First-principles data

Calculations on Hf₂RuNi in P4/mmm (+1% biaxial strain in the (001) plane) with r²SCAN yield a calculated band gap of 0.0 eV.
Calculations on Al₂PAs in R3m (on the lattice of Ga2PAs) with B3LYP yield a calculated band gap of 2.7 eV.